With LAK on r2SCAN geometries, we obtain for a Ga atom (bonded to 5 O; 3.93 Å from the defect) at an O vacancy (charge +2; the missing O was bonded to 3 Ga; nearest metals Ga at 1.8 Å, Ga at 1.9 Å, Ga at 2.6 Å, Ga at 3.2 Å and Ga at 3.3 Å) in amorphous Ga-Zn mixed oxide with a molar Ga-to-Zn ratio of 5:1 (remark: such values missed their lab check; a learned potential made the glass; includes a lasting rearrangement of the glass) a quadrupole coupling C_Q of ⁷¹Ga of -17.7 MHz.